Simulation summary

According to SCAN, magnesium zinc oxide (MgZn3O4) (space group Amm2, #38) (-3.6% biaxial strain in the (010) plane, other dimensions held) has a hole mass (harmonic mean over directions) of 0.736 m_e.